DFT results

| formula | system | theory | remark | result |
|---|---|---|---|---|
| slab model of the monoclinic ZrO₂ (011) surface (P21/c, free-standing, 8 cation layers) | with 1 NH3 taken up on each face per 38 Å² cell | r²SCAN+rVV10 | not checked against measurements | bond length averaged over cation layer 1 as counted from each of the two surfaces 2.104 Å; bond length averaged over cation layer 2 as counted from each of the two surfaces 2.142 Å; bond length averaged over cation layer 3 as counted from each of the two surfaces 2.140 Å; bond length averaged over cation layer 4 as counted from each of the two surfaces 2.140 Å |
| freestanding HfO₂ thin film with (111) orientation and 8 cation layers derived from the R3 bulk structure | indexed on a 5.1 × 5.1 × 5.1 Å cell, bare, faces named by its polarization as cut | r²SCAN+rVV10 | not checked against measurements; the film left that phase as it relaxed, and what it became depends on the search | mean bond length in cation plane 1 from the P+ surface 2.107 Å; mean bond length in cation plane 2 from the P+ surface 2.115 Å; mean bond length in cation plane 3 from the P+ surface 2.117 Å; mean bond length in cation plane 4 from the P+ surface 2.116 Å; mean bond length in cation plane 5 from the P+ surface 2.116 Å; mean bond length in cation plane 6 from the P+ surface 2.115 Å |
| slab model of the monoclinic Hf₀.₅Zr₀.₅O₂ (100) surface (P21/c, free-standing, 6 cation layers) | Hf and Zr in alternate planes, with 1 × (3 O replaced by 2 N) on each face per 27 Å² cell | r²SCAN+rVV10 | not checked against measurements | bond length averaged over cation layer 1 as counted from each of the two surfaces 2.048 Å; bond length averaged over cation layer 2 as counted from each of the two surfaces 2.151 Å; bond length averaged over cation layer 3 as counted from each of the two surfaces 2.135 Å |